Computed values

Calculations on one Y atom on unsupported 1T-PtSe2 monolayer with one missing Pt atom with HSE06+rVV10 on r2SCAN+rVV10 geometries (remark: the same calculation in r2SCAN+rVV10 missed its lab check; may not be converged; the atom pulls one of the sheet's from its place) yield an E_TS − E_free atom for penetration through the sheet of -5.49 eV and a relative energy of the pass-through transition state (zero: adatom on pristine sheet) of -0.74 eV. Calculations on the reaction Mo(PhEt)2 → C16H19Mo* + H* (by C-H scission; Mo(PhEt)2 = bis(ethylbenzene)molybdenum) at a full inhibitor layer of acetylacetone (enol) (bound by Hacac → C5H7O2* + ½ H2; 2.7 per nm²), less one molecule per cell, on bare (110) face of tungsten (1.48 nm² cell, gas at 10 Pa) with transition-state theory on rev-vdW-DF2//r2SCAN+rVV10 (remark: not checked against measurements; with estimated vibrations) yield a base-10 logarithm of the reverse rate coefficient in s⁻¹ at 250 °C of 3.4 and a log10 of the reactive sticking coefficient at 250 °C of 0.0. With optB88-vdW//r2SCAN+rVV10, we obtain for the reaction [C5H14NSi]* + Ru(EtCp)2 → EtCp* + [C5H14NSi]Ru(EtCp)* (Ru(EtCp)2 = bis(ethylcyclopentadienyl)ruthenium) at a full inhibitor layer of (dimethylamino)trimethylsilane (bound by SiMe3(NMe2) → SiC5H14N* + ½ H2; 1.9 per nm²) on bare Ru(0001) (1.57 nm² cell) (remark: not checked against measurements; from a constrained structure, not a true saddle) a transition-state energy relative to the separated reactants of 4.07 eV and an activation barrier relative to the adsorbed state of 4.90 eV. With r2SCAN-D4//ωB97X-D3(BJ), we obtain for the gas-phase dissociation AlH(OtBu) → Al(OtBu) + H (remark: not checked against measurements) an energy required to break the bond at T = 0 K of 1.66 eV. Calculations on Ca on W's site in 2H-WSe2 [P63/mmc] with r2SCAN+rVV10 with HSE06 band edges yield an ε(-1/0) − E_v of 0.32 eV, an E_c − ε(-1/0) of 1.18 eV, an ε(-2/-1) − E_v of 1.05 eV and an E_c − ε(-2/-1) of 0.45 eV. Calculations on C54 TiSi2(001) with 3.8 O atoms per nm², deposited at random and annealed (mean of 2 samples, 157 Å² surface cell, with a the shortest axis and c the longest) with r²SCAN (remark: the bare face reconstructs in this cell) yield an average interfacial Si-O bond length (added atoms to substrate) of 1.73 Å and an average interfacial Ti-O bond length (added atoms to substrate) of 1.97 Å. With TASK, we obtain for the Si_C defect near the polar-face SiO2/4H-SiC interface (6.4 Å into the 4H-SiC from interface 1, the Si face, (0001), of 4H-SiC against SiO2, at a site bonded to 4 Si) (remark: one site in one model; the same calculation in HSE06 missed its lab check) a +1/0 trap level above the valence band edge of 4H-SiC of 0.10 eV. Calculations on the SiH4* + Br* -> SiH3* + HBr* step on the Si-terminated tetragonal WSi2(112) slab with harmonic transition-state theory on rev-vdW-DF2 (remark: this method missed its lab check on barriers) yield a log₁₀(k_1/s⁻¹), forward step, per site with θ = 1 for each adsorbed reactant, T = 200 °C of -2.0, a log₁₀(k_1/s⁻¹), forward step, per site with θ = 1 for each adsorbed reactant, T = 300 °C of 0.3, a log₁₀(k_1/s⁻¹), forward step, per site with θ = 1 for each adsorbed reactant, T = 400 °C of 2.0 and a log10 of the backward rate constant in site⁻¹ s⁻¹ at 300 °C and unit coverages of 6.8. Calculations on the ionizing collision of an electron with a free HfOCl molecule producing HfO + Cl⁺ + 2e with ωB97M-V//ωB97X-D3(BJ) (remark: not checked against measurements) yield a thermochemical threshold E_th(0 K) of 17.16 eV. With HSE06+rVV10 on r2SCAN+rVV10 geometries, we obtain for one Li adatom on free-standing monolayer 1H-MoS2 with three vacant S columns around one ring (where it lands, in a periodic sheet of 75 atoms) an E_HOMO − E_vac (atom side) of -5.74 eV and a lowest unoccupied molecular orbital (LUMO) energy with respect to the vacuum on the atom's side of the sheet of -4.89 eV. Calculations on wurtzite ZnO with Mg on 33.3% of the cation sites (stress-free, one quasi-random Zn32Mg16O48 cell) with HSE06 (remark: not checked against measurements) yield a unit-cell edge length a of 3.255 Å and a lattice constant c of 5.182 Å. With DD-r2SCAN, we obtain for the Be_Si defect in 4H-SiC (on the hexagonal site of Si, net spin 2 μB at charge 0 and 1 μB at charge -1) (remark: the spin is unsure; from an extrapolated curve; such values missed their lab check) a reorganisation energy λ for q = 0, starting at the q = -1 equilibrium geometry of 0.34 eV and a Huang-Rhys parameter for charge state 0, from the relaxed geometry of charge state -1 of 6.0. Calculations on H_i–H_i in quartz (SiO2) [P3221] (charge -1, spin 1/2, about C2 symmetry, nucleus: Si with 4 O at 1.58 to 1.63 Å, 2.71 Å from the atom with the most spin, mean of 2 alike) with HSE06 (remark: this charge is never the stable one; the isotropic part lacks core polarization) yield a smallest-magnitude principal value of the ²⁹Si hyperfine tensor of -1.25 MHz, a ²⁹Si A-tensor principal component of second-largest magnitude of -2.01 MHz and a ²⁹Si principal hyperfine coupling constant of largest magnitude of -2.89 MHz. Calculations on the Si_Zr defect in monoclinic ZrO2 (charge +1, spin 1/2, about C1 symmetry, nucleus: Zr with 7 O at 2.04 to 2.30 Å, 3.51 Å from the atom with the most spin) with DD-PBE0 on HSE06 geometries yield a quadrupolar coupling constant of ⁹¹Zr of -25.6 MHz and a site spin magnetisation (Voronoi-cell integration) of -0.001 electrons. With DD-r2SCAN, we obtain for Mg on Ga's site next to N on O's site in beta-Ga2O3 [C2/m] (in its lowest form at each charge) (remark: the supercell may bias an open shell's anisotropy; not checked against measurements) a strain derivative of the defect formation energy, dE_f/dε, for biaxial tension in the (001) plane, q = +3, E_F at the VBM of -67 meV/% and a ∂E_form/∂ε for [100] uniaxial loading with free lateral relaxation, tensile strain positive, charge +3, Fermi energy at the VBM of 53 meV/%. With PBE0-D3(BJ)//ωB97X-D3(BJ), we obtain for the gas-phase ion-pair formation e⁻ + CuCl(CNMe) → Cu(CNMe)⁺ + Cl⁻ + e⁻ (CNMe: methyl isocyanide) (remark: not checked against measurements) a thermochemical threshold E_th(0 K) of 7.18 eV. Calculations on fcc Ir (r2SCAN structure) with r2SCAN + SOC + Boltzmann transport with a constant mean free path (remark: not checked against measurements) yield an orbital MR (B ⊥ I, Bλ = 100 T nm, three-axis average) of 0.31 %, an orbital MR (B ⊥ I, Bλ = 1000 T nm, three-axis average) of 13 %, an orbital magnetoresistance with field parallel to current (average of three axes, B times mean free path = 100 T nm) of 0.10 % and an orbital magnetoresistance with field parallel to current (average of three axes, B times mean free path = 1000 T nm) of 4.8 %. With HSE06, we obtain for the Ce_Ti defect in rutile TiO2 [P42/mnm] (with the pure elements as reservoirs) (remark: a hybrid suits this metal reservoir poorly; not checked against measurements) a midgap formation energy of -0.03 eV, a defect charge state q (E_F at midgap) of 0.00 e, a formation energy at the VBM for charge state +2 of -0.61 eV and a formation energy at the VBM for charge state 0 of -0.03 eV. With CCSD(T)//PBE0-D3(BJ), we obtain for the gas-phase reaction ReO3Me + NH3 → ReO3(NH2) + CH4 (remark: not checked against measurements) a ΔH_298K for the reaction of -36.9 kJ mol⁻¹. Calculations on the aqueous WO2(OH)-OWO2OH + F⁻ reaction (W–O cleavage, WO3 cluster model) (3 further explicit waters, etchant at 1 mol/L, a path on which the metal first binds the new group) with DLPNO-CCSD(T)/CBS//B3LYP-D4 plus ωB97M-V/SMD solvation (remark: this method missed its lab check; includes the metal's uptake of water; the metal may hold too few waters; forms with a further bridge, which can be much lower, were left out) yield a relative Gibbs energy of the pre-reactive complex (25 °C, separated reactants as zero) of -21.3 kJ mol⁻¹, a first transition-state free energy with respect to infinitely separated reactants (tungsten–fluorine bond formation and hydrogen transfer, 25 °C) of -1.6 kJ mol⁻¹, a Gibbs free energy of the first intermediate (bond intact, new non-water ligand on the metal) relative to the separated reactants at 25 °C of -41.0 kJ mol⁻¹, a Gibbs energy ΔG of transition state 2 (transfer of hydrogen) relative to the infinitely separated reactants at 25 °C of -27.7 kJ mol⁻¹, a ΔG of the second intermediate vs. separated reactants (bond intact, new ligand other than H2O on the metal, 25 °C) of -33.7 kJ mol⁻¹ and a ΔG(TS3, W–O cleavage) vs. separated reactants at 25 °C of -11.2 kJ mol⁻¹. With rev-vdW-DF2, we obtain for AlH2(N(CH3)3)/Cu(111) (remark: this method missed its lab check; some starts fell apart, so it may be short-lived) a formation energy taking Al(s), CH4(g), NH3(g) and H2(g) as the reference states of 1.13 eV. Calculations on a surface Hf atom (bonded to 6 O, and to O of the adsorbate; 1.4 Å below the adsorbate-free surface's top heavy atom; one of 2 alike) beside reacted acetic acid (split into C2H3O2 (on Hf) and H (on O)) on bare monoclinic HfO2(-111) (coverage 0.76 per nm²) with r2SCAN ΔSCF on r2SCAN+rVV10 geometries (remark: its lab check passed, but had no case like this; other products may be lower; less sure for a transition metal in a compound) yield a ΔE_B(Hf 4f7/2) relative to the substrate line of -0.01 eV, an initial-state component of the Hf 4f7/2 binding energy shift with respect to the substrate line of -0.10 eV and a core-hole screening contribution to the Hf 4f7/2 BE shift relative to the substrate signal of 0.09 eV. Calculations on the etch step (*Ge)SiHF2 + HCl(g) → *GeH + SiHClF2(g) (HCl breaking the last Si-Ge back bond) on (111) surface of germanium with every outermost atom terminated by a single hydrogen atom (1.25 nm² cell) with r2SCAN+rVV10 yield an outward dipole moment of the cell at the TS relative to the unreacted surface of -0.20 e Å, a Hirshfeld charge at the saddle point on the Ge atom taking part in the reaction of 0.04 e, a Hirshfeld charge at the saddle point on the Si atom taking part in the reaction of 0.43 e, a Hirshfeld charge at the saddle point on the Cl atom taking part in the reaction of -0.17 e, a Hirshfeld charge at the saddle point on the H atom taking part in the reaction of -0.02 e and a Δμ per cell along the outward normal (final minus initial surface, any gaseous product removed) of 0.14 e Å. With ωB97M-V//ωB97X-D3(BJ), we obtain for gaseous SnH(NH2)3 (name: triamidohydridotin) (remark: not checked against measurements; the ion is at best metastable) an EA_adiab of -0.11 eV and a vertical photodetachment energy of the anion of 1.38 eV.